Calculated properties

Q: What does r2SCAN+rVV10 on rescaled r2SCAN geometries give for B at a vacancy trap on the Mo sublattice of cubic AlMo3 [Pm-3n] (B with 11 Mo and 1 Al neighbors, one Al leaving its site to form the antisite Al_Mo) (remark: not checked against measurements)?
A: The binding energy Eb between the vacancy and the B interstitial (zero-point vibrations omitted, positive if binding is favourable) is 3.41 eV and the B–vacancy binding energy (relative to interstitial B, positive for attraction, with r2SCAN ZPE correction) is 3.48 eV.

Task: estimate the r2SCAN+rVV10 on rescaled r2SCAN geometries result for vacancy-trapped boron in cubic V [Im-3m] (B in 14-fold V coordination) (remark: not checked against measurements; run without spin, though r2SCAN would give the crystal moments).
Answer: binding energy Eb between the vacancy and the B interstitial (zero-point vibrations omitted, positive if binding is favourable) 2.45 eV and B–vacancy binding energy (relative to interstitial B, positive for attraction, with r2SCAN ZPE correction) 2.51 eV